{"compound": "YInSeS", "space_group": "R3m", "method": "r²SCAN+rVV10", "hydrostatic pressure coefficient of the energy gap [meV/GPa]": -179, "theoretical dE_g/d ln V [eV]": 6.30, "theoretical hydrostatic deformation potential of the lowest direct gap (dE/d ln V) [eV]": 5.04, "bulk modulus under hydrostatic loading [GPa]": 35.1}